Computed values

At the r²SCAN ΔSCF on r²SCAN+rVV10 geometries level, a C atom (bonded to 3 H and C) of intact adsorbed EtOH on Si0.5Ge0.5(100)-p(2×2) (clean, asymmetric-dimer model) (at a coverage of 0.82/nm²) (remark: not checked against measurements; one random arrangement of the alloy) shows a ΔBE C 1s (ref. C bonded to 3 H and C in gas-phase EtOH) of 0.03 eV, an initial-state part of the C 1s shift (relative to C bonded to 3 H and C in gaseous EtOH) of 1.68 eV and a final-state (screening) part of the C 1s shift (relative to C bonded to 3 H and C in gaseous EtOH) of -1.65 eV.

According to RPBE ΔSCF on r²SCAN+rVV10 geometries, a C atom (bonded to 3 H and C; 2.6 Å above the adsorbate-free surface's top heavy atom; one of 2 alike) of intact adsorbed SiH2(NEt2)2 on Ru(0001), with a quarter layer of O in hcp hollows (2×2) (coverage 0.57 per nm²) (remark: not checked against measurements; partly dissociated, with a bond stretched by over 18%; at best metastable, as a reacted form is lower; a bond of the surface opens) has a core-level C 1s binding-energy shift (relative to C bonded to 3 H and C in gaseous SiH2(NEt2)2, after adding the adsorbate-free surface's work function) of -0.62 eV.

According to PBEsol ΔSCF on r²SCAN+rVV10 geometries, a C atom (in C6H18N3Si; bonded to 3 H and N; C-N 1.48 Å; one of 5 alike) of reacted SiH(NMe2)3 (split into C6H18N3Si (on Ir) and H (on Ir)) on bare Ir(111) (coverage 0.98 per nm²) (remark: not checked against measurements; other products may be lower) has an EB(C 1s) + Φ(adsorbate-free surface) − EB(C 1s, C bonded to 3 H and N in gas-phase SiH(NMe2)3) of -0.09 eV.

According to r²SCAN ΔSCF on HSE06 geometries, a C atom (bonded to 4 Si at 1.89 to 1.99 Å; 3.0 Å from the defect's centre; 1.9 Å into the 4H-SiC from the interface) at a C vacancy (charge 0; 3.7 Å into the 4H-SiC from the interface) in a stack of SiO2-covered 4H-SiC(1-100) (remark: atoms' shifts narrowly missed their lab check; one small model of the interface) has an EB(C 1s) − ⟨EB⟩(C 1s inside defect-free 4H-SiC) of 0.31 eV.

At the r²SCAN ΔSCF on r²SCAN+rVV10 geometries level, a C atom (bonded to 2 H, C and S) of intact adsorbed BuSH on uncovered (0001) face of cobalt (at a coverage of 1.19/nm²) (remark: not checked against measurements; at best metastable, as a reacted form is lower) shows a core-level C 1s binding-energy shift (relative to C bonded to 2 H, C and S in gaseous BuSH, after adding the adsorbate-free surface's work function) of -1.19 eV, an initial-state part of the C 1s shift (relative to C bonded to 2 H, C and S in gaseous BuSH, after adding the adsorbate-free surface's work function) of 1.54 eV and a final-state (screening) part of the C 1s shift (relative to C bonded to 2 H, C and S in gaseous BuSH, after adding the adsorbate-free surface's work function) of -2.73 eV.

At the HSE06 ΔSCF on r²SCAN+rVV10 geometries level, a C atom (bonded to 3 H and Ga; C-Ga 2.00 Å; one of 2 alike) of intact adsorbed GaMe3 on (10-10) surface of AlN with one NH2 group bound to each outermost aluminum atom and one hydrogen atom to each outermost nitrogen atom (at a coverage of 1.08/nm²) (remark: not checked against measurements) shows a ΔBE(C 1s) vs. C bonded to 3 H and Ga in GaMe3(g) of -2.12 eV.

According to r²SCAN ΔSCF on r²SCAN+rVV10 geometries, a C atom (in C7H11HfN; bonded to H, 2 C and Hf; one of 5 alike) of the adsorbed product of the step O-H* + O-Hf(C5H5)(NMe2)2* → (O)2Hf(C5H5)(NMe2)* + HNMe2 (earlier: HfCp(NMe2)3 binds at O-H and loses NMe2 as HNMe2) on hydroxylated monoclinic ZrO2(001) surface (7.5 bridging OH/nm²) (at a coverage of 0.93/nm²) (remark: not checked against measurements; the product may have lower forms) has a carbon 1s core-electron binding energy shift (ΔCEBE) relative to C bonded to H, 2 C and Hf in tris(dimethylamino)cyclopentadienyl hafnium vapor of -0.26 eV, an initial-state part of the C 1s shift (relative to C bonded to H, 2 C and Hf in gaseous HfCp(NMe2)3) of 0.62 eV and a final-state shift ΔEf of the C 1s level relative to C bonded to H, 2 C and Hf in gaseous (C5H5)Hf(NMe2)3 of -0.88 eV.

According to PBEsol ΔSCF on r²SCAN+rVV10 geometries, a C atom (bonded to O and Co, and to O of the surface) of intact adsorbed CoCp(CO)2 on bare monoclinic HfO2(-111) (coverage 0.76 per nm²) (remark: not checked against measurements; less sure, as electrons probably drifted into a level that the hole pulls down) has a core-level C 1s binding-energy shift (relative to C bonded to O and Co in gaseous CoCp(CO)2) of -0.69 eV.

According to PBEsol ΔSCF on r²SCAN+rVV10 geometries, a C atom (in C6H16NSi; bonded to H, N and 2 C; one of 2 alike) of reacted SiH3(NiPr2) (split into C6H16NSi (on O) and H (on Si)) on amorphous SiO2 bearing 4.1 OH groups per square nanometer (at a coverage of 0.69/nm²) (remark: not checked against measurements; one small patch, and a learned potential made the glass; the surface is metastable, as it has a lower form; other products may be lower) has a core-level C 1s binding-energy shift (relative to C bonded to H, N and 2 C in gaseous SiH3(NiPr2)) of 0.12 eV.

At the HSE06 ΔSCF on r²SCAN+rVV10 geometries level, a C atom (bonded to 2 H, C and Al; one of 2 alike) of intact adsorbed AlEt3 on bare (0001) β-Si3N4 (at a coverage of 0.67/nm²) (remark: not checked against measurements; the surface is metastable, as it has a lower form; at best metastable, as a reacted form is lower) shows a core-level shift (CLS) of C 1s relative to carbon bonded to 2 H, one C and one Al in the free AlEt3 molecule of 0.13 eV.

At the PBEsol ΔSCF on r²SCAN+rVV10 geometries level, a C atom (in C9H21O3Ti; bonded to 3 H and C; one of 6 alike) of reacted Ti(OiPr)4 (split into C9H21O3Ti (on Mo and O) and C3H7O (on Mo)) on Mo(110) with half a monolayer of O adsorbed at three-fold hollows in a (2×1) pattern (at a coverage of 0.55/nm²) (remark: not checked against measurements; other products may be lower) shows a core-level C 1s binding-energy shift (relative to C bonded to 3 H and C in gaseous Ti(OiPr)4, after adding the adsorbate-free surface's work function) of -0.38 eV.

According to HSE06 ΔSCF on r²SCAN+rVV10 geometries, a C atom (bonded to 2 C and F; one of 2 alike) of intact adsorbed hexafluorobutadiene on amorphous Al2O3 bearing 7.2 fluorine atoms per square nanometer (at a coverage of 0.90/nm²) (remark: not checked against measurements; one small patch, and a learned potential made the glass; the surface is metastable, as it has a lower form) has a carbon 1s core-level binding-energy shift relative to carbon bonded to 2 carbon and F in gaseous C4F6 of 0.17 eV.

According to RPBE ΔSCF on r²SCAN+rVV10 geometries, a C atom (bonded to H, 2 C and Ru; one of 3 alike) of intact adsorbed RuCp2 on bare C54-TiSi2(001) (coverage 0.64 per nm²) (remark: not checked against measurements; the thin slab distorts; the surface is metastable, as it has a lower form; partly dissociated, with a bond stretched by over 18%; a bond of the surface opens) has a C 1s core-level shift relative to C bonded to H, 2 C and Ru in gas-phase RuCp2 (adsorbate-free surface's work function added) of -2.17 eV.

At the PBEsol ΔSCF on r²SCAN geometries level, S substituting for C next to As substituting for Si in 4H-SiC (4H polytype, charge +1, on the Si site with 4 C at 1.89 to 1.90 Å and the C site with 4 Si at 1.88 to 1.90 Å, atom: C with 3 Si at 1.86 to 1.92 Å and 1 As at 1.92 Å, 1.9 Å from the defect) (remark: such values missed their lab check) shows a C 1s XPS chemical shift vs. the equivalent site in the defect-free crystal of 0.59 eV and a ΔEB(C 1s) relative to the perfect-crystal C site average of 0.62 eV.

According to r²SCAN ΔSCF on r²SCAN+rVV10 geometries, a C atom (bonded to 3 H and N; one of 8 alike) of intact adsorbed Hf(NMe2)4 on amorphous Si2N2O surface with NH2, OH and NH densities of 1.7, 3.4 and 3.4 nm⁻², respectively (at a coverage of 0.85/nm²) (remark: not checked against measurements; one small patch, and a learned potential made the glass; the surface is metastable, as it has a lower form) has a core-level shift of C 1s, referenced to C bonded to 3 H and N in isolated Hf(NMe2)4, mean of 8 such atoms of -0.40 eV, an initial state contribution to the C 1s XPS shift relative to C bonded to 3 H and N in Hf(NMe2)4 vapour, mean of 8 such atoms of 0.37 eV and a final-state relaxation contribution to the C 1s BE shift with respect to C bonded to 3 H and N in the gas-phase tetrakis(dimethylamido)hafnium molecule, averaged over 8 such atoms of -0.77 eV.

According to PBEsol ΔSCF on r²SCAN+rVV10 geometries, a C atom (in C3H7AlO; bonded to H, O and 2 C) of the adsorbed product of the step O-H* + O-AlMe(OiPr)* → (O)2Al(OiPr)* + CH4 (earlier: AlMe2(OiPr) monomer binds at O-H and loses Me as CH4) on amorphous InGaZnO4 bearing 6.9 OH groups per square nanometer (at a coverage of 0.86/nm²) (remark: not checked against measurements; one small patch, and a learned potential made the glass; the surface is metastable, as it has a lower form; the product may have lower forms) has a carbon 1s core-electron binding energy shift (ΔCEBE) relative to C bonded to H, O and 2 C in gaseous (CH3)2AlOCH(CH3)2 of -0.54 eV.

At the PBEsol ΔSCF on r²SCAN+rVV10 geometries level, a C atom (bonded to 3 H and O; one of 4 alike) of intact adsorbed Ti(OMe)4 on uncovered (111) face of rhodium (at a coverage of 1.01/nm²) (remark: not checked against measurements) shows a core-level C 1s binding-energy shift (relative to C bonded to 3 H and O in gaseous Ti(OMe)4, after adding the adsorbate-free surface's work function) of -1.27 eV.

According to HSE06 ΔSCF on r²SCAN+rVV10 geometries, a C atom (in C2H6N; bonded to 3 H and N; C-N 1.45 Å) of the adsorbed product of the step Hf(NMe2)4 → Hf(NMe2)3* + NMe2* on pristine wurtzite ZnO(10-10) (at a coverage of 0.75/nm²) (remark: not checked against measurements; the product may have lower forms) has a core-level shift of C 1s, referenced to C bonded to 3 H and N in isolated Hf(NMe2)4, mean of 8 such atoms of -1.09 eV.

At the RPBE ΔSCF on r²SCAN+rVV10 geometries level, a C atom (bonded to 3 H and C; one of 2 alike) of intact adsorbed iPrOH on distorted, bare (100) slab of cubic TaN (at a coverage of 0.65/nm²) (remark: not checked against measurements; the thin slab distorts; the surface is metastable, as it has a lower form; the slab is probably too thin, so it may be 0.4 eV off; the hole is probably overscreened in this small cell) shows a core-level C 1s binding-energy shift (relative to C bonded to 3 H and C in gaseous iPrOH, a mean over 2 such atoms, after adding the adsorbate-free surface's work function) of -1.20 eV.

At the HSE06 ΔSCF on r²SCAN+rVV10 geometries level, a C atom (in C2H6Ga; bonded to 3 H and Ga; one of 2 alike) of the adsorbed product of the step Ge-H* + GaMe3 → Ge-GaMe2* + CH4 on H/Ge(100)-(2×1) (1 ML, one H per dimer atom) (at a coverage of 0.78/nm²) (remark: not checked against measurements; the product may have lower forms) shows a ΔBE(C 1s) vs. C bonded to 3 H and Ga in GaMe3(g) of -1.17 eV.

According to PBEsol ΔSCF on r²SCAN+rVV10 geometries, a C atom (bonded to 2 H, O and C) of intact adsorbed EtOH on uncovered (111) face of palladium (at a coverage of 0.95/nm²) (remark: not checked against measurements) has a core-level C 1s binding-energy shift (relative to C bonded to 2 H, O and C in gaseous EtOH, after adding the adsorbate-free surface's work function) of -1.20 eV.

At the HSE06 ΔSCF on r²SCAN+rVV10 geometries level, a C atom (in a molecule with no bond to the surface; bonded to H, C and N; C-C 1.37 Å, C-N 1.38 Å) of intact adsorbed imidazole on Si(100)-(2×1), with one OH and one H on each dimer, and every OH on the same side of the row (coverage 0.85 per nm²) (remark: not checked against measurements; the surface is metastable, as it has a lower form) shows a core-level C 1s binding-energy shift (relative to C bonded to H, C and N in gaseous imidazole, 1.37 and 1.37 Å from its heavy neighbours) of -0.16 eV.

At the PBEsol ΔSCF on r²SCAN+rVV10 geometries level, a C atom (in C6H5CoO; bonded to O and Co, and to Pt of the surface) of the adsorbed product of the step CoCp(CO)2 → Co(C5H5)(CO)* + CO* on uncovered (111) face of platinum (at a coverage of 0.94/nm²) (remark: not checked against measurements; not fully relaxed in its magnetic state; the product may have lower forms) shows a C 1s binding energy plus the adsorbate-free surface's work function, minus the 1s binding energy of C bonded to O and Co in gas-phase CoCp(CO)2 of -1.21 eV.